Calculations on ScBiO4 (space group P2/c) with r2SCAN meta-GGA yield a density of 6.97 g/cc, an energy relative to competing phases of 23 meV per atom and an energy of cohesion of 5.08 eV/atom.

Calculations on CrNb9O6 (space group P4mm) with r2SCAN meta-GGA yield an E_form of -1.55 eV/atom.

With r²SCANh, we obtain for AlMgLiP2 (space group F-43m) an atomic volume of 19.0 A^3/atom.

With r²SCAN+rVV10, we obtain for BiNi2 (space group Pmma) a density of 9.39 g/cc, an energy relative to competing phases of 55 meV per atom, an energy of cohesion of 4.07 eV/atom and a DOS at the Fermi level of 0.84 per eV per atom.

Calculations on MnBa3AsF5 (space group P6_3mc) with r²SCAN+U yield a maximum on-site magnetic moment of 4.06 μB, a magnetisation μ0M of 0.00 T and a magnetic energy difference ΔE = E_other − EFM (lowest-energy other order) of -35 meV per magnetic atom.

With r2SCAN meta-GGA, we obtain for α-lithium aluminum hydride (space group P2_1/c) a shear modulus G of 11 GPa and an elastic modulus of 26 GPa.

Calculations on O1-nickel dioxide with HSE06 hybrid DFT yield a computed energy gap of 2.48 eV.

Calculations on WHf2O7 (space group P1) with r²SCAN+rVV10 yield a density of 9.06 g/cc, an energy relative to competing phases of 31 meV per atom and an energy of cohesion of 7.39 eV/atom.

Calculations on Ag2InAs (space group Pmm2) with r²SCAN+rVV10 yield an E_form of -0.07 eV/atom.

With r2SCAN meta-GGA, we obtain for Pd3Ni2 (space group I4/mmm) a maximum on-site magnetic moment of 1.03 μB, a magnetisation μ0M of 0.51 T, an absolute value of the spin polarization at EF of 77 % and a magnetic energy difference ΔE = E_other − EFM (lowest-energy other order) of 9.7 meV per magnetic atom.

Calculations on EuTa2S6 (space group C2/c) with r2SCAN meta-GGA (remark: the magnetic order is undecided) yield a maximum on-site magnetic moment of 6.76 μB, a magnetisation μ0M of 0.00 T, an absolute value of the spin polarization at EF of 0.00 % and a magnetic energy difference ΔE = E_other − EFM (lowest-energy other order) of 0.0 meV per magnetic atom.

With r²SCAN+U, we obtain for ZrNi3O5 (space group P4/mmm) (remark: the magnetic order is undecided) a maximum on-site magnetic moment of 1.64 μB, a magnetisation μ0M of 0.00 T, an absolute value of the spin polarization at EF of 0.00 % and a magnetic energy difference ΔE = E_other − EFM (lowest-energy other order) of -13 meV per magnetic atom.

With r2SCAN meta-GGA, we obtain for Ni3ZrY2Si3 (space group P-6m2) a shear modulus G of 67 GPa and an elastic modulus of 170 GPa.

Calculations on CoMgS2 (space group R3m) with r2SCAN meta-GGA yield a density of 2.99 g/cc and an energy of cohesion of 4.10 eV/atom.

With r2SCAN meta-GGA, we obtain for the (10-11) face of MAX-phase GaCr2N a surface energy σ of 1.55 J/m2.

Calculations on platinum monogermanide (space group P2_13) with r2SCAN meta-GGA yield a density of 13.48 g/cc, an energy relative to competing phases of 201 meV per atom, an energy of cohesion of 5.05 eV/atom and a DOS at the Fermi level of 0.26 per eV per atom.